Formula & Symmetry & Functional & Result \\
\hline
GaCrS3 & Pnma & r²SCAN & occupied S 3p band center relative to the valence band maximum -2.52 eV \\
HgIn₄Br₄ & C2/m & r2SCAN+rVV10 & occupied Br 4p band center relative to the valence band maximum -3.05 eV \\
Rb2HgUCl6 & P21/m & r2SCAN+rVV10 & occupied U 5f band center relative to the valence band maximum -0.96 eV; Cl 3p orbital occupancy per atom 5.4; occupied Cl 3p band center relative to the valence band maximum -3.31 eV \\
CsAg₂NbBr₈ & P1̄ & r2SCAN+rVV10 & occupied Br 4p band center relative to the valence band maximum -2.89 eV \\
CsK2AcI6 & R3 & r2SCAN+rVV10 & occupied Ac 5f band center relative to the valence band maximum -1.29 eV; I 5p orbital occupancy per atom 5.5; occupied I 5p band center relative to the valence band maximum -0.67 eV \\
Cs₂NpI₂Br₄ & I4/mmm & r2SCAN+U & occupied I 5p band center relative to the valence band maximum -0.84 eV; Br 4p orbital occupancy per atom 5.4; occupied Br 4p band center relative to the valence band maximum -1.53 eV \\
Ag₃PuCl₆ & R3̄ & r2SCAN+U & occupied Cl 3p band center relative to the valence band maximum -3.12 eV \\
TlAg₂TcCl₈ & P1̄ & r2SCAN+rVV10 & occupied Tc 4d band center relative to the valence band maximum -3.80 eV; Cl 3p orbital occupancy per atom 5.4; occupied Cl 3p band center relative to the valence band maximum -3.36 eV \\
PbCdSnBr₆ & P4₂nm & r2SCAN+rVV10 & occupied Sn 5s band center relative to the valence band maximum -4.86 eV; Sn 5p orbital occupancy per atom 1.4; Br 4p orbital occupancy per atom 5.5; occupied Br 4p band center relative to the valence band maximum -2.17 eV \\
BaAg2SiSe3S & P1 & r2SCAN+rVV10 & occupied Se 4p band center relative to the valence band maximum -3.57 eV; S 3p orbital occupancy per atom 4.9; occupied S 3p band center relative to the valence band maximum -3.99 eV \\
Ba2CeZnSe5 & Cmc21 & r2SCAN+rVV10 & occupied Zn 3d band center relative to the valence band maximum -6.24 eV; Se 4p orbital occupancy per atom 5.0; occupied Se 4p band center relative to the valence band maximum -1.61 eV \\
KGaAsH & P3m1 & r²SCAN & occupied As 4s band center relative to the valence band maximum -9.94 eV; As 4p orbital occupancy per atom 3.9; occupied As 4p band center relative to the valence band maximum -1.73 eV; H 1s orbital occupancy per atom 1.2; occupied H 1s band center relative to the valence band maximum -4.00 eV \\
KBiMn₂Cl₈ & P1̄ & r2SCAN+U+rVV10 & occupied Mn 3d band center relative to the valence band maximum -2.86 eV; Cl 3p orbital occupancy per atom 5.6; occupied Cl 3p band center relative to the valence band maximum -2.14 eV \\
Cu₂Al₂SeS₃ & C2 & r²SCAN & occupied S 3p band center relative to the valence band maximum -4.33 eV \\
Rb3Sb2I6Cl3 & P-3m1 & r2SCAN+rVV10 & occupied I 5p band center relative to the valence band maximum -1.80 eV; Cl 3p orbital occupancy per atom 5.6; occupied Cl 3p band center relative to the valence band maximum -2.80 eV \\
BiHgSbS₄ & C2/m & r2SCAN+rVV10 & occupied Sb 5s band center relative to the valence band maximum -7.96 eV; Sb 5p orbital occupancy per atom 2.3; S 3p orbital occupancy per atom 4.7; occupied S 3p band center relative to the valence band maximum -2.45 eV \\
Ag₂TaV₂S₆ & P1̄ & r²SCAN & occupied S 3p band center relative to the valence band maximum -3.82 eV \\
ZnInGaTe₂Se₂ & P1 & r2SCAN+rVV10 & occupied Ga 4s band center relative to the valence band maximum -6.99 eV; Ga 4p orbital occupancy per atom 1.8; Te 5s orbital occupancy per atom 1.7; occupied Te 5s band center relative to the valence band maximum -10.67 eV; Te 5p orbital occupancy per atom 4.4; occupied Te 5p band center relative to the valence band maximum -2.09 eV \\
Tl₆At₅Br & C2/m & r2SCAN+rVV10 & occupied Br 4p band center relative to the valence band maximum -2.37 eV \\
BaLaNiTe3 & Cmcm & r2SCAN+rVV10 & occupied Ni 3d band center relative to the valence band maximum -1.65 eV; Te 5s orbital occupancy per atom 1.7; occupied Te 5s band center relative to the valence band maximum -10.99 eV; Te 5p orbital occupancy per atom 4.8; occupied Te 5p band center relative to the valence band maximum -2.70 eV \\
Ra₂Cu₂NpS₅ & C2/m & r²SCAN & occupied S 3p band center relative to the valence band maximum -2.95 eV \\
BaSr2In2As4 & C2/m & r2SCAN+rVV10 & occupied As 4s band center relative to the valence band maximum -10.42 eV; As 4p orbital occupancy per atom 4.3; occupied As 4p band center relative to the valence band maximum -2.37 eV \\
Ag₂Sn₃Se₄ & C2/m & r2SCAN+rVV10 & occupied Se 4p band center relative to the valence band maximum -3.10 eV \\
AgInS₂ (silver indium disulfide) & R3̄m & r²SCAN & occupied S 3p band center relative to the valence band maximum -2.90 eV \\
BaIn₂Te₄ & Cccm & r2SCAN+rVV10 & occupied Te 5s band center relative to the valence band maximum -10.22 eV; Te 5p orbital occupancy per atom 4.6; occupied Te 5p band center relative to the valence band maximum -1.57 eV \\
Ge₃VCl₉ & Cc & r2SCAN+U+rVV10 & occupied Cl 3p band center relative to the valence band maximum -2.85 eV \\
Na₂PbVCl₆ & R3 & r2SCAN+U+rVV10 & occupied Cl 3p band center relative to the valence band maximum -3.40 eV \\
RbCmS₄ & P4/nbm & r2SCAN+rVV10 & occupied S 3p band center relative to the valence band maximum -3.31 eV \\
Cs₄Zr₆BBr₁₇ & P4̄2₁m & r2SCAN+rVV10 & occupied Br 4p band center relative to the valence band maximum -3.61 eV \\
K₂SnS₄ & C2/m & r2SCAN+rVV10 & occupied S 3p band center relative to the valence band maximum -2.31 eV \\
GaAtCl & C2/m & r2SCAN+rVV10 & occupied Cl 3p band center relative to the valence band maximum -2.58 eV \\
Sr₂CeCu₂S₅ & C2/m & r²SCAN & occupied S 3p band center relative to the valence band maximum -2.93 eV \\